First-principles data

We ran r2SCAN with HSE06 band edges on Pd replacing Ba (Pd_{Ba}) in rhombohedral BaTiO3 (remark: less sure for a partly filled d or f shell; a charge may not be stable; the host's gap is unsure) and found that its (+2/+1) charge transition level above the VBM is 1.22 eV, its (+2/+1) charge transition level below the CBM is 2.74 eV, its (+1/0) charge transition level above the VBM is 1.38 eV and its (+1/0) charge transition level below the CBM is 2.58 eV. We ran HSE06 hybrid DFT on Ti on Si's site next to a vacancy of N in β-Si3N4 (P63/m) (on the N site with 3 Si neighbours at a mean 1.74 Å, net spin 0 μB at charge -1 and 1 μB at charge -2, in a metastable form at charge -1) and found that its (−1/−2) charge transition level above the VBM is 3.76 eV and its (−1/−2) charge transition level below the CBM is 2.01 eV. We ran HSE06 hybrid DFT on Zr on Al's site in alpha-Al2O3 (R-3c) (net spin 0 μB at charge +1 and 1 μB at charge 0) and found that its (+1/0) charge transition level above the VBM is 6.14 eV and its (+1/0) charge transition level below the CBM is 1.97 eV. We ran DD-r2SCAN on F replacing O (F_{O}) in zircon-type HfSiO4 (net spin moment: 1 μB for charge 0, 0 μB for charge -1) (remark: one charge is never the lowest (negative U)) and found that its (0/−1) charge transition level above the VBM is 5.70 eV and its (0/−1) charge transition level below the CBM is 2.89 eV.